## V_O + H near the interface of a-HfO<sub>2</sub> on a-Al<sub>2</sub>O<sub>3</sub>, 0.9 Å into the amorphous Al2O3 from interface 1
HISS results
remark: one site in one model; a lower structure may be missing; not checked against measurements
reaction energy of passivation with H<sub>2</sub> as the atomic reservoir, E<sub>F</sub> at midgap of amorphous HfO<sub>2</sub> (negative if exothermic): -0.30 eV

## HCl/hydroxylated Y<sub>2</sub>O<sub>3</sub>(111) (bixbyite, 2.1 HCl per nm² adsorbed on a surface with 3.1 bridging OH per nm²), reaction HCl(g) → HCl(surface, split or whole), 1.94 nm² cell
HSE06//r2SCAN+rVV10 results
remark: not checked against measurements; a rebuilt layer, which a real surface needn't reach
mean ΔE<sub>rxn</sub> from zero up to this coverage: -2.27 eV
mean energy change of the reaction on going from 1.0 nm⁻² to this coverage: -2.10 eV

## Al<sub>2</sub>Pt (Fm-3m), Ga replacing Pt (Ga<sub>Pt</sub>)
optB86b-vdW on r2SCAN geometries results
remark: not checked against measurements
Ga impurity formation energy, referenced to bulk Ga and bulk Pt: 2.18 eV

## bare (100)-oriented germanium surface with asymmetric dimers in a primitive (2×2) pattern, C atom (in C4H12NSi; bonded to 3 H and C; one of 2 alike) of the adsorbed product of the step SiH2(NEt2)2 → SiH2(NEt2)* + NEt2*, coverage 0.78 per nm²
PBEsol ΔSCF on r2SCAN+rVV10 geometries results
remark: its lab check passed, but had no case like this; the product may have lower forms
C 1s binding energy (referenced to the vacuum level of the adsorbate-free surface, calibrated to one measured line): 289.11 eV

## gaseous VCl3(NHtBu)⁻, triplet, anion of: (tert-butylamido)trichlorovanadium
PBE0-D3(BJ)//ωB97X-D3(BJ) results
remark: the singlet is spin-contaminated, so the true gap is probably about twice this
electronic energy of the singlet state with respect to the triplet state: 0.52 eV

## a-InZnO (In:Zn = 1:1), O atom (bonded to 4 In; to 3 In without the defect; 3.46 Å from the defect) at interstitial H (charge +1; as a hydroxyl; nearest metals Zn at 2.5 Å, Zn at 2.6 Å, Zn at 2.6 Å, In at 2.6 Å and In at 2.8 Å)
HSE06 on r2SCAN geometries results
remark: such values missed their lab check; a learned potential made the glass
C_Q(¹⁷O): -2.52 MHz

## gas-phase dissociative ionization e⁻ + CoCp(C2Me2) → Co(C2Me2)⁺ + Cp + 2 e⁻, C2Me2: 2-butyne
B2GP-PLYP-D3(BJ)//ωB97X-D3(BJ) results
remark: not checked against measurements; a ground state's spin is unsure; spin-contaminated
thermochemical threshold at 0 K: 9.41 eV

## amorphous Ga-Zn oxide (Ga:Zn = 5:1), O atom (bonded to 3 Ga; 2.72 Å from the defect) at an O vacancy holding two H (charge 0; as two H on metals; the missing O was bonded to 3 Ga; nearest metals Ga at 1.7 Å, Ga at 1.9 Å, Ga at 2.1 Å, Zn at 2.9 Å and Ga at 3.0 Å)
HSE06 on r2SCAN geometries results
remark: such values missed their lab check; a learned potential made the glass
C_Q(¹⁷O): 4.35 MHz

## reaction of the HF<sub>2</sub>⁻ anion with SiF<sub>3</sub>–NHBH<sub>2</sub> (model compound for SiBN) that cleaves the Si–N linkage in water, 3 further explicit waters, etchant at 1 mol/L, associative path
r2SCAN-D4/SMD//B3LYP-D4 results
remark: this method missed its lab check; no saddle was found, so a constrained structure stands in for it
free energy of the Si–F bond-forming transition state TS1 relative to the isolated reactants at 25 °C: 21.9 kJ/mol

## HI/Ir(111) (methylcyclopentadienyl precoverage 1.9 nm⁻²), 1.61 nm² cell
r2SCAN+rVV10//rev-vdW-DF2 results
remark: the same calculation in rev-vdW-DF2 missed its lab check on clean surfaces; an adsorbed state may be short-lived; the clean surface was searched harder than the layer; the clean surface's cell may differ in width
ΔΔE_ads vs. clean surface (positive = weaker binding): 0.24 eV

## amorphous indium gallium zinc oxide with an atomic ratio of In:Ga:Zn = 5:1:6, In atom (bonded to 6 O at 2.11 to 2.36 Å), defect-free, quenched sample 7
HSE06 on r2SCAN geometries results
remark: such values missed their lab check, which had only other elements; a learned potential made the glass; the sign means little, as η is near 1
quadrupole coupling constant C_Q of ¹¹⁵In: 180 MHz

## hydroxylated hexagonal La2O3(0001), with 10.0 OH per nm², reaction O-H* + O-AlCl2* → (O)2AlCl* + HCl (later ligand exchange; following O-H* + AlCl3 → O-AlCl2* + HCl; the grafted Al is bonded to one O and one OH of the surface), 1.20 nm² cell
HSE06-D3(BJ)//r2SCAN+rVV10 results
remark: r2SCAN+rVV10 missed its lab check on barriers; the products lie above the transition state; the saddle covers only part of the step
overall activation energy, largest rise from any state to a later one, with desorption included: 2.34 eV

## Y-doped wurtzite AlN with Y on 8.33% of cation sites, (0001) film at 0% biaxial strain, one quasi-random Al44Y4N48 cell, uniform polarization reversal through the layered hexagonal structure
LDA results
P<sub>s</sub> = ΔP/2 along the c axis: 127.7 μC/cm²

## (101) surface of α-cristobalite SiO<sub>2</sub> with 4.9 Q³ silanols/nm², band of the bend of OH bonded to Si (the higher in wavenumber of 2 such; one mode per cell) at the reacting site before the step O-Ru(EtCp)* + N2H4 → O-Ru(NHNH2)* + EtCpH (earlier: Ru(EtCp)(dmpd) binds at O-H and loses dmpd as Hdmpd; dmpd = 2,4-dimethylpentadienyl), 1.6 nm² cell
r2SCAN+rVV10 results
remark: such values missed their lab check in r2SCAN+rVV10
harmonic frequency ω: 1049 1/cm

## ligand-exchange pathway from Sc(C<sub>2</sub>H<sub>5</sub>)<sub>2</sub>Cl + Zn(C<sub>2</sub>H<sub>5</sub>)<sub>2</sub> to Sc(C<sub>2</sub>H<sub>5</sub>)<sub>3</sub> + Zn(C<sub>2</sub>H<sub>5</sub>)Cl in the gas phase
r2SCAN-D4//ωB97X-D3(BJ) results
remark: not checked against measurements
heat of reaction ΔH at 298 K: 77.7 kJ/mol

## wurtzite GaN (P63mc), Cd on Ga's site next to Sn on Ga's site, charge +1, spin 1/2, about Cs symmetry
PBEsol on HSE06 geometries results
spin population summed over all Cd atoms: 0.04 electrons
spin population summed over all Ga atoms: 0.00 electrons
spin population summed over all N atoms: 0.96 electrons
spin population summed over all Sn atoms: 0.00 electrons

## ZrO<sub>2</sub> (polar orthorhombic, No. 29) doped with Zn and W on 6.25% and 6.25% of the cation sites respectively, stress-free, one quasi-random Zr28Zn2W2O64 cell, single domain, axis 1 the long one and 3 along the polarization as counted from fluorite
r2SCAN+rVV10 results
remark: not checked against measurements
stiffness coefficient C44: 79 GPa
stiffness coefficient C55: 77 GPa
stiffness coefficient C66: 104 GPa

## amorphous HfO2 with 6.7 F per nm², B atom (bonded to 3 F, and to O of the surface) of intact adsorbed BF3, coverage 0.84 per nm²
r2SCAN ΔSCF on r2SCAN+rVV10 geometries results
remark: not checked against measurements; one small patch, and a learned potential made the glass; the surface is metastable, as it has a lower form
shift in B 1s core ionisation energy relative to boron attached to 3 F in BF<sub>3</sub> gas: -3.08 eV
B 1s binding-energy shift excluding final-state relaxation, relative to B coordinated to 3 F in gaseous BF<sub>3</sub>: -0.54 eV
final-state relaxation contribution to the B 1s chemical shift from boron bonded to 3 fluorine atoms in the free BF<sub>3</sub> molecule: -2.54 eV

## the transition state of the gas-phase ligand exchange NiCl2 + SiH(CH3)3 → NiHCl + SiCl(CH3)3, triplet path
ωB97X-D3(BJ) results
interatomic distance R(Ni-Cl) of the cleaving bond: 2.21 angstrom
Ni-Cl Mayer bond order (breaking bond): 0.68
interatomic distance R(Si-H) of the cleaving bond: 1.77 angstrom
Si-H Mayer bond order (breaking bond): 0.40
incipient Ni–H bond distance: 1.57 angstrom
BO_Mayer(Ni–H) of the forming bond: 0.55

## α-Al2O3 (R-3c), C on Al's site next to La on Al's site, charge +2, spin 1/2, about C1 symmetry, nucleus: La with 11 O at 2.14 to 3.05 Å, part of the defect, 2.14 Å from the atom with the most spin
r2SCAN on HSE06 geometries results
N↑ − N↓ in the atom's Voronoi cell: 0.048 electrons

## adlayer of atomic Ni on Ni/Si-terminated NiSi(010) (axes b < a < c), 1.16 nm² cell
r2SCAN+rVV10//rev-vdW-DF2 results
remark: not checked against measurements; the surface itself rearranges; at best metastable in rev-vdW-DF2; lies above a mixture of thinner and denser layers in rev-vdW-DF2
mean formation energy per adsorbate at 10.4 per nm², against Ni(s): -0.09 eV

## Ti (P63/mmc), free-standing 0.45 nm thick (10-11) film, 4 atomic layers, both faces Ti-terminated and cut 0.37 Å above the next layer, 300 K, current along [11-2-3]
RPBE on rescaled r2SCAN geometries results
remark: not checked against measurements; very sensitive to the Fermi level
Sharvin conductance per unit width: 0.791 G₀/nm
area-normalized ballistic conductance: 0.136 ×10¹⁵ S/m²
(G<sub>bal</sub>/A)/(G<sub>bal</sub>/A)_bulk: 0.203
CRTA conductivity divided by the bulk value at identical τ: 0.236
ballistic conductance fraction max(G↑, G↓)/(G↑ + G↓): 50 %

## single P adatom on unpassivated Ti-terminated TiN(111)
rev-vdW-DF2 results
remark: the program warned about an electronic state
shortest adatom–Ti bond length at the saddle point of the hop with the lowest activation energy: 2.45 angstrom
elevation above the unadsorbed surface's outermost atom at the activated state of the easiest hop: 1.80 angstrom
Bader charge at the transition state for the most favourable hop: -1.18 e
absolute Hirshfeld spin moment of the adatom at the saddle point of the easiest hop: 0.00 Bohr magnetons

## V_O + Cl near the interface of a-HfO<sub>2</sub> on a-InGaZnO<sub>4</sub>, 0.0 Å into the amorphous HfO2 from interface 1
HISS results
remark: one site in one model; includes a wider rearrangement of the stack; a lower structure may be missing; not checked against measurements
dissociation energy for release of a free Cl atom, E<sub>F</sub> = E<sub>VBM</sub> of a-InGaZnO<sub>4</sub>: 0.76 eV
energy gain on capture of a free Cl atom (positive if bound), Fermi level at the centre of the a-InGaZnO<sub>4</sub> gap: 2.54 eV
Cl binding energy with E<sub>F</sub> at the conduction band edge of a-InGaZnO<sub>4</sub> (free-atom reference, positive = bound): 4.32 eV

## 3C-SiC (F-43m), Mo on Si's site, 3C polytype, charge +1, spin 1/2, about D2d symmetry, nucleus: Si with 4 C at 1.88 to 1.89 Å, 5.34 Å from the atom with the most spin, mean of 8 alike
HSE06 results
remark: the isotropic part lacks core polarization
smallest-magnitude principal value of the ²⁹Si hyperfine tensor: -1.18 MHz
intermediate-magnitude principal value of the ²⁹Si hyperfine tensor: -1.24 MHz
largest-magnitude principal value of the ²⁹Si hyperfine tensor: -1.53 MHz

## amorphous Si3N4 with 4.3 NH2 and 4.3 NH per nm², etch step (*N)2(*NH)Si(NH2) + HF(g) + H2O(g) → (*N)(*NH)SiF(NH2) + *NH + H2O(g) (HF breaking the Si-N back bond (to *N), with H2O as the proton's relay), at the Si that starts bonded to N at 1.71, N at 1.71, N at 1.81 and N at 1.85 Å, whose 1.81 Å bond breaks, 1.16 nm² cell
rev-vdW-DF2//r2SCAN+rVV10 results
remark: not checked against measurements; its edge-sharing tetrahedra may be unusually reactive; one patch of a glass that a learned potential made; one site of one small amorphous model; the surface is metastable, as it has a lower form
overall reaction energy (isolated reactants to isolated products): -0.94 eV
final-state energy relative to the separated reactants (products still adsorbed): -1.46 eV

## Ni_ad on free-standing puckered single-layer GeS
dielectric-dependent range-separated hybrid r2SCAN results
remark: an unsure charge correction; such values missed their lab check
(−2/−1) double acceptor level above the valence band: 2.90 eV
(−2/−1) double acceptor level below the conduction band: 0.56 eV
absolute (-1/-2) transition level (vacuum level = 0): -3.25 eV

## MgF<sub>2</sub>(110) facet, top Mg atom (originally bonded to 5 F) carrying 1 CH3CN, 1.58 nm² cell
r2SCAN+rVV10 results
Bader charge on Mg: 1.79 e
combined Bader charge of the ligands: 0.03 e
Mg atom outward displacement: 0.14 angstrom
length of the shortest bond between Mg and a surface atom: 1.98 angstrom
CN of Mg to the surface (remaining bonds, excluding ligands): 5

## zircon-type O<sub>4</sub>SiZr, Sr replacing Si (Sr<sub>Si</sub>), in the growth that favours it most, with chemical potentials relative to the elements of -5.91 eV for Sr and -7.11 eV for Si
r2SCAN with HSE06 band edges results
remark: not converged with the cell's size; not checked against measurements
defect formation energy of the 0 charge state for E<sub>F</sub> at the valence band edge: 7.35 eV
defect formation energy of the -2 charge state for E<sub>F</sub> at the valence band edge: 12.17 eV
formation energy (E<sub>F</sub> = E<sub>g</sub>/2): 5.72 eV

## monoclinic ZrO2 (P21/c), Ga on Zr's site next to Ga on Zr's site, in its lowest form at each charge
HSE06 results
remark: not checked against measurements
relaxation volume in charge state -2 with the Fermi level at the valence band maximum: -2.3 Å^3
relaxation volume of the defect with charge -2, electron chemical potential at the CBM: -1.2 Å^3
change in formation energy per unit tensile biaxial strain in the (001) plane for charge state -2 with the Fermi level at the valence band maximum: 115 meV/%
dE_f/dε (uniaxial stress ∥ [100], tensile ε > 0, q = -2, E<sub>F</sub> = E<sub>VBM</sub>): -38 meV/%

## zinc-blende InP, interstitial H adjacent to B replacing In (H<sub>i</sub>–B<sub>In</sub>), charge -1, C3v symmetry, local vibrational mode: the highest of 7 found about its light atoms, mainly a stretch of B-H
r2SCAN results
remark: the defect has a further local mode, which wasn't calculated
deuterium isotopic shift Δν in the harmonic approximation (D substituted for the defect H): -637.1 1/cm
H/D wavenumber ratio in the harmonic approximation on deuteration of the defect: 1.361
¹¹B→¹⁰B isotope shift of the harmonic frequency for the defect's B atom: 9.3 1/cm

## reaction Co(iPr-dad)2(g) + 2 SiH4(g) → CoSi2(s) + 4 CH3CCH(g) + 4 HCN(g) + 10 H2(g), iPr-dad: 1,4-diisopropyl-1,4-diazabutadiene
optB88-vdW//rev-vdW-DF2 results
remark: this method missed its lab check, putting depositions too far uphill
reaction energy (electronic): 14.37 eV
reaction free energy at 200 °C with each gas at 1 bar: 1.81 eV
reaction free energy at 300 °C with each gas at 1 bar: -0.36 eV
reaction free energy at 400 °C with each gas at 1 bar: -2.56 eV